Simulation summary

| crystal | symmetry | system | theory | remark | result |
|---|---|---|---|---|---|
| Hf3Nb2S10 | I4/mmm | - | DFT-LDA | - | average DOS within approximately ±0.4 eV of the Fermi level 0.703 states/eV per atom |
| TiMo2SiC4 | P3m1 | P3m1 order with 10% unlike pairs | r2SCAN meta-GGA | - | average DOS within approximately ±0.4 eV of the Fermi level 0.438 states/eV per atom; energy relative to the P3m1 ordering with 20% unlike pairs 27.18 meV atom⁻¹ |
| CCrNTi | Cm | +1.5% isotropic strain within the (001) plane | r2SCAN+rVV10 | - | average DOS within approximately ±0.4 eV of the Fermi level 0.146 states/eV per atom; largest local magnetic moment (spin contribution) 2.343 μ_B |
| Co3Ni4Si4 | P3m1 | - | DFT-LDA | - | average DOS within approximately ±0.4 eV of the Fermi level 0.709 states/eV per atom |
| CdMn2Te3 | P3m1 | +2% [0001] uniaxial strain, lateral dimensions fixed | DFT (PBEsol) | - | average DOS within approximately ±0.4 eV of the Fermi level 0.290 states/eV per atom; largest local magnetic moment (spin contribution) 4.195 μ_B |
| TiHf2NbSi8 | Pmm2 | - | revTPSS | - | average DOS within approximately ±0.4 eV of the Fermi level 0.340 states/eV per atom |
| MoReS8W2 | P-6m2 | shear strain of +3% between the [1-100] and [0001] directions | r2SCAN meta-GGA | - | average DOS within approximately ±0.4 eV of the Fermi level 0.205 states/eV per atom; spin polarization near the Fermi level 45.77 %; largest local magnetic moment (spin contribution) 0.728 μ_B |
| LiAgB2C2 | Imm2 | - | SCAN | doubtful | average DOS within approximately ±0.4 eV of the Fermi level 0.058 states/eV per atom |